Calculated properties

formula & case & theory & remark & result \\
\hline
short-circuited VN(111)/HfO$_{2}$(111)/VN(111) capacitor with a ferroelectric Pca2_1 film and N-terminated electrodes & 6 cation planes thick, rock-salt VN strained to fit the film, abrupt single-domain model, polarization counted from cubic fluorite & RPBE on r2SCAN+rVV10 geometries & the same calculation in HSE06 missed its lab check; the electrode is strained by up to 7.3%; an electrode reconstructed; sensitive to the k-mesh; sensitive to spin & electron barrier (interface that the polarization points away from) 1.52 eV; electron barrier (interface that the polarization points toward) 1.72 eV; hole barrier (interface that the polarization points away from) 3.04 eV; hole barrier (interface that the polarization points toward) 2.84 eV \\
third transition state in the aqueous cleavage of the Si-N bond of Si(NH2)2(OH)-NHSiH3 (a cluster model of silicon nitride) by acid hydrolysis with H3O⁺ & no further explicit waters, etchant at 1 mol/L, associative path; at this point: Si-N breaks & B3LYP-D4/C-PCM & - & Si-N distance (bond to the leaving group) 2.944 Å; magnitude of the imaginary frequency 81 cm-1 \\
gas-phase reaction WCl5(NH2) → WCl4(NH2) + Cl & - & a collision-limit estimate on ωB97M-V//PBE0-D3(BJ) & not checked against measurements & log10 of an upper bound on the high-pressure rate constant in s⁻¹ (200 °C) -1.2; log10 of an upper bound on the high-pressure rate constant in s⁻¹ (300 °C) 2.0; log10 of an upper bound on the high-pressure rate constant in s⁻¹ (400 °C) 4.2 \\
the gas-phase silylation Ni(tmeda)Cl2 + Si2H6 → Ni(tmeda)(SiH3)Cl + SiH3Cl & tmeda: tetramethylethylenediamine & PBE0-D3(BJ)//ωB97X-D3(BJ) & not checked against measurements & reaction enthalpy at 298 K 55.3 kJ/mol \\
MeCp/Pt(111) adlayer & 1.29 nm² cell & optB88-vdW//rev-vdW-DF2 & not checked against measurements & mean formation energy per adsorbate (0.8 per nm², against CH4(g) and H2(g)) 4.45 eV; mean formation energy per adsorbate (1.6 per nm², against CH4(g) and H2(g)) 4.61 eV; mean formation energy per adsorbate (2.3 per nm², against CH4(g) and H2(g)) 4.69 eV; mean formation energy per adsorbate (3.1 per nm², against CH4(g) and H2(g)) 5.06 eV \\
gas-phase ligand exchange between BCl$_{3}$ and AlH$_{3}$ to form BHCl$_{2}$ and AlH$_{2}$Cl & - & CCSD(T)//ωB97X-D3(BJ) & not checked against measurements & transition-state enthalpy at 298 K (relative to the separated reactants, singlet path, step 2 of 2) -95.9 kJ/mol \\
wurtzite polymorph of Zn$_{0.67}$Mg$_{0.33}$O with Se substituting for 8.33 of every 100 anions & stress-free, one quasi-random Zn32Mg16O44Se4 cell & r2SCAN+rVV10 & not checked against measurements & electromechanical coupling kt² 11.0 % \\
amorphous In-Ga-Zn oxide (In:Ga:Zn = 2:1:1) & In atom (bonded to 5 O; to 6 O without the defect; 2.31 Å from the defect) at an O vacancy (charge 0; the missing O was bonded to 3 In; nearest metals In at 1.7 Å, In at 1.9 Å, In at 2.3 Å, In at 3.1 Å and Ga at 3.3 Å) & r²SCAN & not checked against measurements; a learned potential made the glass; with the core hole its sign may differ & initial-state In 1s binding-energy shift (relative to its element's mean in the defect-free film) 0.53 eV; initial-state In 1s binding-energy shift (relative to the same atom without the defect) 0.20 eV \\
clean (111) surface of rhodium & C atom (in CO; bonded to O, and to 3 Rh of the surface) of reacted Co(CO)3(NO) (split into C2CoNO3 (on Rh) and CO (on Rh)), coverage 1.01 per nm² & RPBE ΔSCF on r2SCAN+rVV10 geometries & not checked against measurements; other products may be lower & core-level C 1s binding-energy shift (relative to C bonded to O and Co in gaseous Co(CO)3(NO), after adding the adsorbate-free surface's work function) -3.33 eV \\
Ir deposition on Ir(111) by thermal ALD with sequential exposures to the amidinate Ir(Me-amd)(CO)$_{2}$ and to H$_{2}$ & doses: 10 Pa for 2 s then 100 Pa for 10 s, with 5 s purges, Me-amd: N,N'-dimethylacetamidinate & a mean-field microkinetic model on optB88-vdW//rev-vdW-DF2 (worse than guessing on published processes) & this model missed its lab check; the model has no sink for the precursor's carbon, so any that stays limits growth; no growth of Ir, with solid C favoured; that may be false, as this functional puts deposition too far uphill & net Ir growth per cycle (100 °C) 0.091 atoms/nm² \\
the product complex of the gas-phase ligand exchange Al(CH3)3 + Si2H6 → AlH(CH3)2 + CH3SiH2SiH3 & singlet & r2SCAN-D4//ωB97X-D3(BJ) & not checked against measurements & enthalpy at 298 K relative to the separated reactants -22.9 kJ/mol \\
amorphous InGaZnO$_{4}$ & Ga atom (bonded to 4 O; 3.84 Å from the defect) at interstitial H (charge -1; as H on metal; nearest metals Zn at 1.7 Å, In at 1.9 Å, Zn at 2.7 Å, In at 2.9 Å and Ga at 3.3 Å) & HSE06 on r2SCAN geometries & such values missed their lab check; a learned potential made the glass; usually not the lowest form at this charge; includes a lasting rearrangement of the glass & quadrupole coupling C_Q of ⁷¹Ga 13.0 MHz \\